Computed values

Task: estimate the PBEsol + Kubo-Greenwood result for a random distribution of interstitial oxygen in nickel monoaluminide (space group Pm3̄m) (11.8 per 100 lattice sites, atoms at rest, averaged over directions) (remark: not checked against measurements).
Answer: residual resistivity ρ0 122 μΩ cm and ρ_res/c (c = defect concentration) 10 μΩ cm per % of sites

Task: estimate the r2SCAN + Kubo-Greenwood on PBEsol geometries result for amorphous Ru60W15N25 (melt-quenched, atoms at rest) (remark: this method missed its lab check on glasses; a learned potential made the glass).
Answer: residual resistivity 142 μΩ cm

Q: What does r2SCAN + Kubo-Greenwood on PBEsol geometries give for randomly placed C atoms on Si sites in CoSi2 (space group Fm-3m) (12.1 per 100 lattice sites, or 18% of the Si sites, atoms at rest, averaged over directions) (remark: not checked against measurements; the true value may be far higher, owing to localization; the lattice partly rebuilt itself on relaxing; not fully relaxed)?
A: The residual resistivity ρ0 is 361 μΩ cm and the ρ_res/c (c = defect concentration) is 30 μΩ cm per % of sites.

Q: What does LDA + Kubo-Greenwood on PBEsol geometries give for a random distribution of interstitial carbon in scandium trialuminide (space group Pm3̄m) (12.0 per 100 lattice sites, atoms at rest, averaged over directions) (remark: not checked against measurements)?
A: The residual resistivity ρ0 is 104 μΩ cm and the ρ_res/c (c = defect concentration) is 8.7 μΩ cm per % of sites.

Task: estimate the PBEsol + Kubo-Greenwood result for site-exchange disorder in rhodium silicide (space group Pnma) (long-range order parameter 0.76, where 1 is ordered and 0 random, atoms at rest, averaged over directions) (remark: not checked against measurements; the host has few or slow carriers, so it may be off severalfold; the lattice partly rebuilt itself on relaxing; a cell changed shape, which a film might not allow).
Answer: residual resistivity ρ0 273 μΩ cm

Task: estimate the r2SCAN + Kubo-Greenwood on PBEsol geometries result for randomly distributed substitutional Si on Cu sites in copper (space group Fm3̄m) (5.8 per 100 lattice sites, atoms at rest, averaged over directions) (remark: not checked against measurements).
Answer: residual resistivity ρ0 15.5 μΩ cm and ρ_res/c (c = defect concentration) 2.7 μΩ cm per % of sites

Task: estimate the LDA + Kubo-Greenwood on PBEsol geometries result for a random distribution of interstitial carbon in cobalt (space group P6₃/mmc) (3.1 per 100 lattice sites, begun with parallel moments, atoms at rest, averaged over directions, two spin channels in parallel) (remark: not checked against measurements; the extrapolation to zero broadening is over 20% unsure; spin mixing could raise it; functionals differ widely on it).
Answer: residual resistivity ρ0 12.9 μΩ cm and ρ_res/c (c = defect concentration) 4.1 μΩ cm per % of sites

Task: estimate the LDA + Kubo-Greenwood on PBEsol geometries result for randomly distributed substitutional Si on Ir sites in iridium monosilicide (space group Pnma) (3.0 per 100 lattice sites, or 6% of the Ir sites, atoms at rest, averaged over directions) (remark: not checked against measurements; part may come from the host's own distortion; a cell changed shape, which a film might not allow).
Answer: residual resistivity ρ0 135 μΩ cm and ρ_res/c (c = defect concentration) 45 μΩ cm per % of sites

Q: What does LDA + Kubo-Greenwood on PBEsol geometries give for randomly distributed substitutional Si on V sites in vanadium disilicide (space group P6₂22) (12.2 per 100 lattice sites, or 37% of the V sites, atoms at rest, averaged over directions) (remark: not checked against measurements; the host has few or slow carriers, so it may be off severalfold; the lattice partly rebuilt itself on relaxing; not fully relaxed)?
A: The residual resistivity ρ0 is 175 μΩ cm and the ρ_res/c (c = defect concentration) is 14 μΩ cm per % of sites.

Q: What does LDA + Kubo-Greenwood on PBEsol geometries give for a random distribution of interstitial nitrogen in tungsten (space group Im3̄m) (6.0 per 100 lattice sites, atoms at rest, averaged over directions) (remark: not checked against measurements; spin-orbit coupling, which is left out, would probably raise it)?
A: The residual resistivity ρ0 is 39.9 μΩ cm and the ρ_res/c (c = defect concentration) is 6.6 μΩ cm per % of sites.

Task: estimate the r2SCAN + Kubo-Greenwood on PBEsol geometries result for site-exchange disorder in copper dialuminide (space group I4/mcm) (long-range order parameter -0.01, where 1 is ordered and 0 random, atoms at rest, averaged over directions) (remark: not checked against measurements; the lattice partly rebuilt itself on relaxing; a cell changed shape, which a film might not allow).
Answer: residual resistivity ρ0 48.2 μΩ cm

Task: estimate the r2SCAN + Kubo-Greenwood on PBEsol geometries result for randomly placed Si vacancies in WSi2 (space group I4/mmm) (5.8 per 100 lattice sites, or 9% of the Si sites, atoms at rest, averaged over directions) (remark: not checked against measurements; the host has few or slow carriers, so it may be off severalfold).
Answer: residual resistivity ρ0 160 μΩ cm and ρ_res/c (c = defect concentration) 27 μΩ cm per % of sites

Task: estimate the LDA + Kubo-Greenwood on PBEsol geometries result for randomly distributed substitutional Ir on Al sites in Al₃Ir (space group P6₃/mmc) (6.2 per 100 lattice sites, or 8% of the Al sites, atoms at rest, averaged over directions) (remark: not checked against measurements; the perfect host distorts too; many defects may have changed form on relaxing).
Answer: residual resistivity ρ0 168 μΩ cm and ρ_res/c (c = defect concentration) 27 μΩ cm per % of sites

Q: What does LDA + Kubo-Greenwood on PBEsol geometries give for a random distribution of interstitial oxygen in titanium disilicide (space group Fddd) (11.9 per 100 lattice sites, atoms at rest, averaged over directions) (remark: not checked against measurements; the interstitials may not be on their most stable site; another site could change it twofold or more; not fully relaxed)?
A: The residual resistivity ρ0 is 216 μΩ cm and the ρ_res/c (c = defect concentration) is 18 μΩ cm per % of sites.

Task: estimate the LDA + Kubo-Greenwood on PBEsol geometries result for non-crystalline Al₃Ni (melt-quenched, atoms at rest) (remark: the same calculation in r2SCAN missed its lab check on glasses; not fully relaxed; a learned potential made the glass).
Answer: residual resistivity 73.0 μΩ cm

Q: What does PBEsol + Kubo-Greenwood give for randomly distributed substitutional Ru on Si sites in ruthenium monosilicide (space group Pm3̄m) (2.8 per 100 lattice sites, or 6% of the Si sites, atoms at rest, averaged over directions) (remark: not checked against measurements; over 15% unsure, as the sampled cells differ)?
A: The residual resistivity ρ0 is 82.9 μΩ cm and the ρ_res/c (c = defect concentration) is 29 μΩ cm per % of sites.

Q: What does PBEsol + Kubo-Greenwood give for a random distribution of interstitial oxygen in rhodium aluminide (space group Pm3̄m) (2.8 per 100 lattice sites, atoms at rest, averaged over directions) (remark: not checked against measurements)?
A: The residual resistivity ρ0 is 72.5 μΩ cm and the ρ_res/c (c = defect concentration) is 26 μΩ cm per % of sites.

Q: What does r2SCAN + Kubo-Greenwood on PBEsol geometries give for randomly distributed substitutional Cu on Ru sites in ruthenium aluminide (space group Pm3̄m) (6.1 per 100 lattice sites, or 12% of the Ru sites, atoms at rest, averaged over directions) (remark: not checked against measurements)?
A: The residual resistivity ρ0 is 25.9 μΩ cm and the ρ_res/c (c = defect concentration) is 4.2 μΩ cm per % of sites.

Task: estimate the PBEsol + Kubo-Greenwood result for non-crystalline Mo₅Si₃ (melt-quenched, atoms at rest) (remark: the same calculation in r2SCAN missed its lab check on glasses; a learned potential made the glass).
Answer: residual resistivity 162 μΩ cm

Q: What does LDA + Kubo-Greenwood on PBEsol geometries give for random vacancies on the Zr sublattice of zirconium nitride (space group Fm3̄m) (2.9 per 100 lattice sites, or 6% of the Zr sites, atoms at rest, averaged over directions) (remark: not checked against measurements)?
A: The residual resistivity ρ0 is 17.7 μΩ cm and the ρ_res/c (c = defect concentration) is 6.1 μΩ cm per % of sites.

Task: estimate the r2SCAN + Kubo-Greenwood on PBEsol geometries result for a random distribution of interstitial oxygen in titanium monosilicide (space group Pnma) (6.2 per 100 lattice sites, atoms at rest, averaged over directions) (remark: not checked against measurements; may be somewhat high, as the method gives the perfect crystal a resistivity too; the host has few or slow carriers, so it may be off severalfold).
Answer: residual resistivity ρ0 162 μΩ cm and ρ_res/c (c = defect concentration) 26 μΩ cm per % of sites

Task: estimate the LDA + Kubo-Greenwood on PBEsol geometries result for randomly distributed substitutional C on N sites in hafnium nitride (space group Fm3̄m) (2.9 per 100 lattice sites, or 6% of the N sites, atoms at rest, averaged over directions) (remark: not checked against measurements).
Answer: residual resistivity ρ0 1.9 μΩ cm and ρ_res/c (c = defect concentration) 0.66 μΩ cm per % of sites

Q: What does r2SCAN + Kubo-Greenwood on PBEsol geometries give for randomly distributed substitutional Si on Ta sites in tantalum nitride (space group Fm3̄m) (2.9 per 100 lattice sites, or 6% of the Ta sites, atoms at rest, averaged over directions) (remark: not checked against measurements; may be somewhat high, as the method gives the perfect crystal a resistivity too; the perfect host distorts too; part may come from the host's own distortion)?
A: The residual resistivity ρ0 is 64.6 μΩ cm and the ρ_res/c (c = defect concentration) is 22 μΩ cm per % of sites.

Task: estimate the r2SCAN + Kubo-Greenwood on PBEsol geometries result for non-crystalline TaC (melt-quenched, atoms at rest) (remark: this method missed its lab check on glasses; some light atoms bonded to each other; a learned potential made the glass).
Answer: residual resistivity 220 μΩ cm